DFT results

Calculations on the (10-1) surface of monoclinic CuMn(PO4)2 (space group P21/m) (terminated by 2 O over O) with r2SCAN yield a theoretical surface bandgap Eg of 0.29 eV.
With r2SCAN+rVV10, we obtain for the (2-1-15) surface of trigonal InSiS3 (space group P-31m) (terminated by S (out of In2S6) over 3 S (out of In2S6), Si, In2S3 (out of In2S6), Si, Si, In2S5 (out of In2S6) and Si) a theoretical surface bandgap Eg of 0.70 eV.
Calculations on the (100) surface of orthorhombic Ba2BiInSe5 (space group Cmc21) (terminated by a half layer of Ba2BiInSe5 over Ba2BiInSe5) with r2SCAN+rVV10 yield a theoretical surface bandgap Eg of 1.30 eV.
With r2SCAN+U, we obtain for the (110) surface of MnPO4 (space group Pnma) (ending in O over O and P) a theoretical surface bandgap Eg of 0.48 eV.
Calculations on the (11-1) surface of InWO4 (space group P21/c) (ending in O over O and In2W2O4) with r2SCAN+U yield a theoretical surface bandgap Eg of 0.94 eV.
Calculations on the (102) surface of juangodoyite Na2Cu(CO3)2 (space group P21/c) (terminated by NaO over O) with r2SCAN yield a theoretical surface bandgap Eg of 1.22 eV.
With r2SCAN, we obtain for the (10-11) surface of ZnSiO3 ilmenite (terminated by O over Si) a theoretical surface bandgap Eg of 4.02 eV.
With r2SCAN, we obtain for the (10-12) surface of trigonal CaPtF6 (space group P-31c) (terminated by 2 F over 2 F) a theoretical surface bandgap Eg of 2.31 eV.
With r2SCAN, we obtain for the (102) surface of tetragonal LaCuOTe (space group P4/nmm) (terminated by CuO over Te) a theoretical surface bandgap Eg of 1.15 eV.
With r2SCAN+U, we obtain for the (001) surface of BiMnO(AsO4) (space group P-1) (ending in O over As) a theoretical surface bandgap Eg of 2.55 eV.
Calculations on the (110) surface of orthorhombic ZnBeTe2 (space group Pmn21) (terminated by ZnBeTe2 over ZnBeTe2) with r2SCAN+rVV10 yield a theoretical surface bandgap Eg of 2.11 eV.
Calculations on the (001) surface of SbOF3 (space group P-1) (ending in F over F and SbF) with r2SCAN+rVV10 yield a theoretical surface bandgap Eg of 3.66 eV.
With r2SCAN, we obtain for the (11-20) surface of hexagonal BaYZn3GaO7 (space group P63mc) (terminated by a half layer of Zn2O4 over BaYZnGaO3) a theoretical surface bandgap Eg of 2.55 eV.
With r2SCAN+U, we obtain for the (110) surface of monoclinic Ni2Ge3O8 (space group C2/m) (terminated by O over O and Ni) a theoretical surface bandgap Eg of 2.69 eV.
With r2SCAN+U, we obtain for the (001) surface of monoclinic MgFeSi2O6 (space group C2/c) (terminated by O over O, O and Si) a theoretical surface bandgap Eg of 2.36 eV.
With r2SCAN, we obtain for the (10-11) surface of Er(OH)3 (space group P63/m) (ending in half a plane of H over O, half a plane of H and O) (remark: 4f levels left out) a theoretical surface bandgap Eg of 4.21 eV.
With r2SCAN, we obtain for the (11-20) surface of wurtzite AlP (terminated by AlP over AlP) a theoretical surface bandgap Eg of 2.15 eV.
With r2SCAN+U, we obtain for the (001) surface of triclinic SrCo2(AsO4)2 (space group P-1) (terminated by Sr over 2 O) a theoretical surface bandgap Eg of 3.01 eV.
Calculations on the (010) surface of monoclinic AsOF (space group Cc) (terminated by AsF over O) with r2SCAN+rVV10 yield a theoretical surface bandgap Eg of 4.62 eV.
Calculations on the (331) surface of Rb2B12H12 (space group Fm-3) (ending in H (out of BH) over H (out of BH2), BH (out of B2H), H (out of BH), B (out of BH), B (out of B2H), B, RbH, BH (out of BH2), BH, B (out of BH) and BH2) with r2SCAN yield a theoretical surface bandgap Eg of 5.61 eV.
With r2SCAN+rVV10, we obtain for the (110) surface of Ag2SnTe2Se (space group Cmc21) (ending in SnTeSe over Ag) a theoretical surface bandgap Eg of 0.17 eV.
Calculations on the (010) surface of arsenopyrite-type FeSbS (terminated by SbS over Fe) with r2SCAN yield a theoretical surface bandgap Eg of 0.21 eV.
Calculations on the (001) surface of pentahydroborite (CaB2O(OH)6·2H2O) (terminated by H over H, O (out of OH), H, H (out of OH) and O) with r2SCAN+rVV10 yield a theoretical surface bandgap Eg of 5.35 eV.
Calculations on the (110) surface of Na3VOS3 (space group Cmc21) (ending in NaS over Na) with r2SCAN yield a theoretical surface bandgap Eg of 1.97 eV.
Calculations on the (110) surface of orthorhombic NiSeO4 (space group Cmcm) (terminated by O over Se and 2 O) with r2SCAN+U yield a theoretical surface bandgap Eg of 2.41 eV.
Calculations on the (110) surface of cubic Ba2YbSbO6 (space group Fm-3m) (terminated by 2 O over Ba2YbSbO2) with r2SCAN yield a theoretical surface bandgap Eg of 0.61 eV.
With r2SCAN+U, we obtain for the (001) surface of monoclinic SrCrP2O7 (space group P21/c) (terminated by O over Sr) a theoretical surface bandgap Eg of 2.43 eV.
With r2SCAN, we obtain for the (10-10) surface of hexagonal Ba3(BO3)P (space group P63/mmc) (terminated by 2 O over Ba2B) a theoretical surface bandgap Eg of 1.00 eV.
Calculations on the (001) surface of monoclinic Ba6As3P (space group P21/c) (terminated by a half layer of Ba2As2 over 2 Ba) with r2SCAN+rVV10 yield a theoretical surface bandgap Eg of 0.75 eV.
With r2SCAN+rVV10, we obtain for the (0001) surface of rhombohedral TeSe2 (space group R-3m) (terminated by Se over Te) a theoretical surface bandgap Eg of 0.23 eV.
Calculations on the (101) surface of stibnite Sb2S3 (space group Pnma) (ending in S over S) with r2SCAN+rVV10 yield a theoretical surface bandgap Eg of 1.33 eV.
Calculations on the (0001) surface of NZP-type SrZr4(PO4)6 (terminated by Zr over 3 O) with r2SCAN yield a theoretical surface bandgap Eg of 4.86 eV.